Computed values

* monoclinic HfO2 (P21/c), Mg on Hf's site next to N on O's site, charge 0, spin 1/2, on the O site with 3 Hf at a mean 2.08 Å, about C1 symmetry, nucleus: O with 1 N at 1.37 Å, 1 Mg at 2.16 Å and 1 Hf at 2.19 Å, 1.37 Å from the atom with the most spin: DD-PBE0 on HSE06 geometries isotropic ¹⁷O hyperfine coupling a -17.4 MHz, axial ¹⁷O hyperfine coupling b (A∥ = a + 2b) -32.9 MHz, quadrupole coupling eQVzz/h of ¹⁷O -12.4 MHz, net spin on the atom (in its Voronoi cell) 0.180 electrons
* hydroxylated β-Ga2O3(010) with 5.8 terminal and 5.8 bridging OH/nm², reaction O-InEt2* + H2O → O-InEt(OH)* + C2H6 (co-reactant's ligand exchange; following O-H* + InEt3 → O-InEt2* + C2H6; the grafted In is bonded to one O and two OH of the surface), 1.37 nm² slab cell: r2SCAN+rVV10 zero-point correction to the adsorption energy before reaction 0.14 eV, zero-point correction to the reaction energy (from the separated reactants to the separated products) 0.09 eV
* the gas-phase ligand exchange Cu(P(CH3)3)(acac) + Zn(C2H5)2 → Cu(P(CH3)3)(C2H5) + Zn(C2H5)(acac), acac: acetylacetonate: PBE0-D3(BJ)//ωB97X-D3(BJ) (remark: not checked against measurements) reaction enthalpy at 298 K 7.5 kJ/mol
* amorphous InZnO_x (In/Zn = 1/5), Zn atom (bonded to 4 O; 3.57 Å from the defect) at an O vacancy (charge 0; the missing O was bonded to 4 Zn; nearest metals Zn at 1.7 Å, Zn at 1.8 Å, Zn at 1.9 Å, Zn at 2.1 Å and Zn at 3.2 Å): HSE06 on r2SCAN geometries (remark: such values missed their lab check; a learned potential made the glass; it may ionize in a larger cell) quadrupole coupling C_Q of ⁶⁷Zn -21.1 MHz
* wurtzite GaN (P63mc), Ca on Ga's site next to Cd on Ga's site, charge +1, spin 3/2, about C1 symmetry, nucleus: Ga with 4 N at 1.92 to 1.96 Å, 1.96 Å from the atom with the most spin, the lower in isotropic coupling's size of 2 such: r2SCAN on HSE06 geometries (remark: a state with opposed spins is lower; the ground state is unsure; the isotropic part lacks core polarization; in a test radical the isotropic part was over 25% off the all-electron value) isotropic ⁶⁹Ga hyperfine coupling a -30.5 MHz, axial ⁶⁹Ga hyperfine coupling b (A∥ = a + 2b) 0.77 MHz
* clean Ru(0001), P atom (bonded to 3 Cl, and to Ru of the surface) of intact adsorbed PCl3, 0.99 nm⁻² coverage: RPBE ΔSCF on r2SCAN+rVV10 geometries (remark: not checked against measurements; at best metastable, as a reacted form is lower) core-level P 2p3/2 binding-energy shift (relative to P bonded to 3 Cl in gaseous PCl3, after adding the adsorbate-free surface's work function) -3.52 eV
* hydroxylated α-cristobalite SiO2(101) (single silanols, 4.9 OH/nm²), band of the Si-O stretch of OH bonded to Si (2 modes per cell) at the reacting site before the step Hf-O-H* + SiCl4 → Hf-O-SiCl3* + HCl (earlier: HfCl4 binds at O-H and loses Cl as HCl, then H2O replaces the grafted group's Cl with OH, releasing HCl (three times)), lateral cell size 1.6 nm²: rev-vdW-DF2 mean length of the stretching bonds 1.629 Å
* clean Ir(111), Mg atom (in C5H5Mg; bonded to 5 C, and to 3 Ir of the surface) of reacted MgCp2 (split into C5H5Mg (on Ir) and C5H5 (on Ir)), 0.98 nm⁻² coverage: r2SCAN on r2SCAN+rVV10 geometries (remark: other products may be lower) Bader charge of Mg (ground state) 1.57 e, Bader charge of Mg (with the core hole, counting its charge) 1.62 e, adsorbate's gain of Bader electrons with the core hole (which overstates the charge transfer) 0.91